Calculated properties

According to hybrid DFT (HSE06), Rh_Ga in CuAu-I AlGaAs2 (ordered structure, atoms exchanged with the bulk elements) (remark: a hybrid suits this metal reservoir poorly; not checked against measurements) has a formation energy with Fermi level at valence band top (charge -2) of 4.45 eV. According to r²SCAN with HSE06 band edges, Y on Ti's site in cubic SrTiO3 (Pm-3m) (in the growth that favours it most, with chemical potentials relative to the elements of -8.04 eV for Y and -8.87 eV for Ti) (remark: not checked against measurements) has a formation energy with Fermi level at valence band top (charge +1) of 2.89 eV, a formation energy with Fermi level at valence band top (charge -1) of 2.89 eV and a formation energy with Fermi level in mid gap of 1.23 eV. At the r²SCAN with HSE06 band edges level, Pd_i in 3C-silicon carbide (dopant-favourable growth limit, μ_Pd − μ_Pd(elemental) = -0.73 eV) (remark: a lower state may be missing; not checked against measurements) shows a formation energy with Fermi level at valence band top (charge +2) of 6.89 eV, a formation energy with Fermi level at valence band top (charge +1) of 7.34 eV, a formation energy with Fermi level at valence band top (charge 0) of 8.47 eV and a formation energy with Fermi level in mid gap of 8.45 eV. According to r²SCAN with HSE06 band edges, Mo_i in 3C-gallium(III) phosphide (dopant-favourable growth limit, μ_Mo − μ_Mo(elemental) = -0.47 eV) (remark: a lower state may be missing; an unsure finite-size correction; not checked against measurements) has a formation energy with Fermi level at valence band top (charge +4) of 3.68 eV and a formation energy with Fermi level at valence band top (charge +3) of 3.21 eV. According to r²SCAN with HSE06 band edges, Sb_Y in YAG (yttrium aluminum garnet) (#230) (at the chemical-potential limit giving the lowest formation energy, Δμ(Sb) = -0.47 eV, Δμ(Y) = -6.94 eV (elemental references)) (remark: not checked against measurements) has a formation energy with Fermi level at valence band top (charge +2) of -3.43 eV, a formation energy with Fermi level at valence band top (charge +1) of -1.07 eV, a formation energy with Fermi level at valence band top (charge 0) of 1.35 eV and a formation energy with Fermi level in mid gap of 1.35 eV. At the r²SCAN with HSE06 band edges level, N_i in ceria (cerium dioxide) (dopant-favourable growth limit, μ_N − μ_N(elemental) = -1.03 eV) (remark: a lower state may be missing; not checked against measurements) shows a formation energy with Fermi level at valence band top (charge +3) of 0.19 eV, a formation energy with Fermi level at valence band top (charge +2) of 1.25 eV, a formation energy with Fermi level at valence band top (charge +1) of 2.88 eV, a formation energy with Fermi level at valence band top (charge 0) of 5.60 eV, a formation energy with Fermi level at valence band top (charge -1) of 7.40 eV and a formation energy with Fermi level at valence band top (charge -2) of 11.84 eV. At the hybrid DFT (HSE06) level, interstitial Cr in HfZrO4 (Cmmm) (with the pure elements as reservoirs) (remark: a lower state may be missing; a hybrid suits this metal reservoir poorly; not checked against measurements) shows a formation energy with Fermi level at valence band top (charge 0) of 4.24 eV. At the r²SCAN with HSE06 band edges level, Ag_i in silicon-I (dopant-favourable growth limit, μ_Ag − μ_Ag(elemental) = 0 eV) (remark: a lower state may be missing; not checked against measurements) shows a formation energy with Fermi level at valence band top (charge +1) of 1.85 eV and a formation energy with Fermi level in mid gap of 2.42 eV. According to r²SCAN+rVV10 with HSE06 band edges, Si_Ge in rhombohedral germanium monotelluride (at the chemical-potential limit giving the lowest formation energy, Δμ(Si) = -0.11 eV, Δμ(Ge) = 0 eV (elemental references)) (remark: the defect may not keep this charge in a larger cell; not checked against measurements) has a formation energy with Fermi level at valence band top (charge -1) of 1.72 eV and a formation energy with Fermi level at valence band top (charge -2) of 2.64 eV. At the r²SCAN with HSE06 band edges level, Er_Si in sinoite (disilicon dinitride oxide) (at the chemical-potential limit giving the lowest formation energy, Δμ(Er) = -4.05 eV, Δμ(Si) = -1.6 eV (elemental references)) (remark: not converged with the cell's size; the guest's 4f shell is frozen; not checked against measurements) shows a formation energy with Fermi level at valence band top (charge +2) of 5.42 eV, a formation energy with Fermi level at valence band top (charge -1) of 6.95 eV and a formation energy with Fermi level in mid gap of 3.64 eV. At the r²SCAN with HSE06 band edges level, Br_N in hexagonal gallium(III) nitride (at the chemical-potential limit giving the lowest formation energy, Δμ(Br) = -1.31 eV, Δμ(N) = -1.3 eV (elemental references)) (remark: not converged with the cell's size; not checked against measurements) shows a formation energy with Fermi level at valence band top (charge +2) of -0.42 eV and a formation energy with Fermi level in mid gap of 2.79 eV. At the r²SCAN+rVV10 with HSE06 band edges level, Ti on In's site in zinc-blende InSb (F-43m) (in the growth that favours it most, with chemical potentials relative to the elements of -0.98 eV for Ti and -0.21 eV for In) (remark: an unsure finite-size correction; not checked against measurements) shows a formation energy with Fermi level at valence band top (charge +1) of 1.27 eV, a formation energy with Fermi level at valence band top (charge 0) of 1.54 eV, a formation energy with Fermi level at valence band top (charge -1) of 2.20 eV and a formation energy with Fermi level in mid gap of 1.45 eV. According to r²SCAN with HSE06 band edges, Fe_Si in α-silicon nitride (Wyckoff 6c, CN = 4 (N), d_avg = 1.74 Å, growth conditions minimizing the formation energy, with μ_Fe − μ_Fe(element) = 0 eV and μ_Si − μ_Si(element) = -1.6 eV) (remark: an unsure finite-size correction; not checked against measurements) has a formation energy with Fermi level at valence band top (charge -3) of 15.57 eV and a formation energy with Fermi level at valence band top (charge -4) of 21.85 eV. At the r²SCAN with HSE06 band edges level, P on Be's site in wurtzite BeO (P63mc) (in the growth that favours it most, with chemical potentials relative to the elements of 0 eV for P and -2.5 eV for Be) (remark: an unsure finite-size correction; not checked against measurements) shows a formation energy with Fermi level at valence band top (charge +3) of -7.08 eV, a formation energy with Fermi level at valence band top (charge +2) of -2.25 eV and a formation energy with Fermi level at valence band top (charge -3) of 27.98 eV. According to r²SCAN+rVV10 with HSE06 band edges, interstitial Cl in 2H-MoTe2 (P63/mmc) (in the growth that favours it most, with chemical potentials relative to the elements of -1.38 eV for Cl) (remark: a lower state may be missing; not converged with the cell's size; not checked against measurements) has a formation energy with Fermi level at valence band top (charge +1) of 2.26 eV, a formation energy with Fermi level at valence band top (charge -1) of 3.03 eV and a formation energy with Fermi level in mid gap of 2.43 eV. At the r²SCAN+rVV10 with HSE06 band edges + a hydrogenic model with r²SCAN's band mass level, Na_i in zinc-blende aluminum antimonide (dopant-favourable growth limit, μ_Na − μ_Na(elemental) = -0.67 eV) (remark: a lower state may be missing; not checked against measurements) shows a formation energy with Fermi level at valence band top (charge 0) of 1.72 eV. At the r²SCAN with HSE06 band edges level, Ce_Li in trigonal LN (at the chemical-potential limit giving the lowest formation energy, Δμ(Ce) = -4.56 eV, Δμ(Li) = -1.75 eV (elemental references)) (remark: not checked against measurements) shows a formation energy with Fermi level at valence band top (charge +3) of -9.55 eV, a formation energy with Fermi level at valence band top (charge +2) of -6.38 eV, a formation energy with Fermi level at valence band top (charge +1) of -1.99 eV, a formation energy with Fermi level at valence band top (charge 0) of 2.91 eV, a formation energy with Fermi level at valence band top (charge -2) of 12.47 eV and a formation energy with Fermi level in mid gap of -2.01 eV. At the r²SCAN with HSE06 band edges level, Na on Sn's site in rutile SnO2 (P42/mnm) (in the growth that favours it most, with chemical potentials relative to the elements of -2.42 eV for Na and -3.41 eV for Sn) (remark: not checked against measurements) shows a formation energy with Fermi level at valence band top (charge 0) of 7.07 eV, a formation energy with Fermi level at valence band top (charge -1) of 8.08 eV and a formation energy with Fermi level in mid gap of 6.65 eV. At the r²SCAN with HSE06 band edges + a polaron self-interaction correction level, K_i in rutile titania (dopant-favourable growth limit, μ_K − μ_K(elemental) = -1.8 eV) (remark: a lower state may be missing; not checked against measurements) shows a formation energy with Fermi level at valence band top (charge 0) of 5.31 eV. According to hybrid DFT (HSE06), C_O in periclase (magnesia) (atoms exchanged with reservoirs of the pure elements) (remark: not checked against measurements) has a formation energy with Fermi level at valence band top (charge -2) of 18.59 eV. At the r²SCAN+rVV10 with HSE06 band edges level, Re on Mo's site in 2H-MoSe2 (P63/mmc) (with chemical potentials relative to the elements of 0 eV for Re and 0 eV for Mo) (remark: not checked against measurements) shows a formation energy with Fermi level at valence band top (charge +1) of 0.80 eV, a formation energy with Fermi level at valence band top (charge 0) of 1.85 eV, a formation energy with Fermi level at valence band top (charge -1) of 3.22 eV and a formation energy with Fermi level in mid gap of 1.50 eV. At the r²SCAN with HSE06 band edges level, Cr_Ga in ZB gallium(III) arsenide (at the chemical-potential limit giving the lowest formation energy, Δμ(Cr) = -0.75 eV, Δμ(Ga) = -0.86 eV (elemental references)) (remark: not checked against measurements) shows a formation energy with Fermi level at valence band top (charge +1) of 1.14 eV, a formation energy with Fermi level at valence band top (charge 0) of 1.42 eV, a formation energy with Fermi level at valence band top (charge -1) of 2.23 eV, a formation energy with Fermi level at valence band top (charge -2) of 3.90 eV and a formation energy with Fermi level in mid gap of 1.42 eV. At the r²SCAN+rVV10 with HSE06 band edges level, Cr_Bi in rhombohedral bismuth(III) telluride (at the chemical-potential limit giving the lowest formation energy, Δμ(Cr) = -0.48 eV, Δμ(Bi) = -0.01 eV (elemental references)) (remark: the defect may not keep this charge in a larger cell; not checked against measurements) shows a formation energy with Fermi level at valence band top (charge -2) of 2.39 eV. At the r²SCAN with HSE06 band edges level, Mo_i in B3 aluminium phosphide (dopant-favourable growth limit, μ_Mo − μ_Mo(elemental) = -0.32 eV) (remark: a lower state may be missing; an unsure finite-size correction; not checked against measurements) shows a formation energy with Fermi level at valence band top (charge +3) of 1.14 eV.